optPBE-vdW gives Ge substituting for Sn in Pb4SnSeTe4 [R-3m] (1 in 4) (remark: doubtful: it includes the strain energy of another functional's geometry) a substitutional energy of 0.6 eV.
LDA+SOC gives the (110) tetragonal FeMn3Ni2 surface [P4/mmm, #123] (4.0 Å film) a density of states within about 0.2 eV of the Fermi energy of 1.014 states/eV per atom, a largest local spin magnetic moment μ_spin of 3.520 μB and a largest single-atom μ_orb (magnitude) of 0.048 μB.
r²SCAN gives a neutral Sr vacancy in Na2SrO2 [P-3m1] (45-atom cell) an average outward displacement of the defect's nearest neighbors of 0.215 Å and a largest host-atom relaxation distance of 0.215 Å.
HISS+SOC predicts that the (100) tetragonal CdHg2S3 surface [I-4m2, #119] (8.3 Å film) has a computed smallest direct gap of 2.169 eV.
MS-B86bl gives the neutral Pt self-interstitial in triclinic Ga3PtY4 [P1, #1] (32-atom cell, from the pure elements) (remark: doubtful: it includes the strain energy of another functional's geometry) a defect formation energy of 0.0 eV.
r²SCAN predicts that the (110) tetragonal MoTa2 surface [I4/mmm, #139] (6.8 Å film) has an avg. NN distance r_NN of 2.719 Å, a slab thickness between the outermost nuclei of 4.480 Å and a shortest nearest-neighbor distance of 2.703 Å.
r2SCAN+rVV10 predicts that tetragonal Co3FeGa4 [P4/mmm, #123] has a density of states within about 0.4 eV of the Fermi energy of 0.515 states/eV per atom, a spin polarization around the Fermi energy of -3.04 % and a largest local spin magnetic moment μ_spin of 2.675 μB.
r2SCAN+SOC predicts that Ag3Pd2Sn [C2] has an E_form of -0.1 eV atom⁻¹.
PBEsol gives the (001) orthorhombic Sb2SrZn surface [Pnma, #62] (11.0 Å film) a workfunction of 4.0 eV.
vdW-DF3-opt1 gives the neutral Sb vacancy (next to 1 Al and 3 In) in rhombohedral AlAs4In6Sb3 [R3m, #160] (42-atom cell, from the pure elements) (remark: doubtful: it includes the strain energy of another functional's geometry) a defect formation energy of 2.0 eV.
LDA predicts that a Ni-for-Cu substitution in cubic CaCu4Rh [F-43m, #216] (1 in 16) has a density of states within about 0.4 eV of the Fermi energy of 0.470 states/eV per atom.
vdW-DF3-opt1 gives a (111)-oriented film of Br6Rb2Zr (about 12 Å thick (on the ordered crystal's own axes), with K for the outermost Rb) an E_vac − E_VBM of 6.6 eV.
HSE06 predicts that a (10-10)-oriented film of Pt3Sr2Zn6 (about 13 Å thick (on the ordered crystal's own axes), with Au for the outermost Pt) has a workfunction of 3.4 eV.
PBEsol predicts that a Zn-for-Sn substitution in cubic Rh3Sn [Pm-3m, #221] (11.1% Zn) has a density of states within about 0.4 eV of the Fermi energy of 1.088 states/eV per atom.
PBEsol gives the (11-20) hexagonal CuNbSe2 surface [P63mc, #186] (7.0 Å film) a γ_surf of 1.0 J/m^2.
PBEsol predicts that a neutral interstitial H atom in hexagonal FeGa3Mg2 [P63/mmc, #194] (36-atom cell) has a density of states within about 0.4 eV of the Fermi energy of 0.523 states/eV per atom, a spin polarization around the Fermi energy of -17.57 %, a net spin magnetisation per cell of 5.721 μB and a largest local spin magnetic moment μ_spin of 1.242 μB.
PBEsol predicts that the (001) monoclinic Ag2Ba3Sn2 surface [C2/m, #12] (7.8 Å film) has a density of states within about 0.2 eV of the Fermi energy of 0.908 states/eV per atom.
r²SCAN gives the (101) tetragonal Au5La4Y surface [P4/mmm, #123] (14.4 Å film) a density of states within about 0.2 eV of the Fermi energy of 0.752 states/eV per atom.
PBEsol gives the (11-20) rhombohedral NNp2Sb surface [R-3m, #166] (8.3 Å film) an avg. NN distance r_NN of 2.493 Å, a slab thickness between the outermost nuclei of 6.573 Å and a shortest nearest-neighbor distance of 2.231 Å.
PBEsol predicts that a (10-10)-oriented film of CoO6Pt2 (about 13 Å thick (on the ordered crystal's own axes), with S for the outermost O) (remark: doubtful) has a total magnetic moment per atom of 0.4 μ_B/atom.
HSE06 gives a (100)-oriented film of Ir3W (about 9 Å thick ({0001} on the underlying hexagonal axes)) a computed VBM–CBM gap of 0.0 eV.
HSE06 gives the (100) orthorhombic Si4TiZr surface [Pmma, #51] (7.2 Å film) a density of states within about 0.2 eV of the Fermi energy of 0.299 states/eV per atom.
r2SCAN+D3(BJ) gives P substituting for Se in a sheet of HfPtS3Se (16.7% P) (remark: doubtful) an EA of 5.5 eV.
PET-OMAD-S (machine-learned potential) predicts that neutral antisite Ga on the Sc sublattice in tetragonal CoGa10NiSc2 [P4/mmm, #123] (28-atom cell, from the pure elements) has a defect formation energy of 2.9 eV.
r²SCAN gives a neutral B interstitial in La2Au3Al4Si2 [Cmmm] (33-atom cell) a density of states within about 0.4 eV of the Fermi energy of 0.310 states/eV per atom.
PBEsol predicts that Ta2Mo9 [P-1] (remark: doubtful: it relaxed to a cell whose proportions differ from the given one's by over 8%) has an elastic-constant Debye temperature T_D of 425.5 K.
r²SCAN gives the neutral Y vacancy in trigonal Ge2PdY3Zn3 [P31m, #157] (54-atom cell) a density of states within about 0.4 eV of the Fermi energy of 0.383 states/eV per atom.
r²SCAN predicts that monoclinic Al4Ga3N7 [Cm, #8] has a computed max. energy gap near E_F of 3.449 eV and a computed occupied-unoccupied gap of 3.449 eV.
PET-OMat-S (machine-learned potential) gives SrAuP [Immm] a minimum optical phonon frequency ω_min at the Γ point (imaginary modes negative) of 55.55 1/cm.
HLE17 gives monoclinic H5K2N [Cm, #8] (remark: doubtful) a reciprocal of the direction-averaged inverse hole effective mass of 4.870 m_0.
r²SCAN predicts that tetragonal Te4Zr5 [I4/m, #87] has a computed VBM–CBM gap of 0.0 eV.
LDA predicts that cubic AgBiCu4 [F-43m, #216] (remark: doubtful) has a density of states within about 0.4 eV of the Fermi energy of 0.231 states/eV per atom.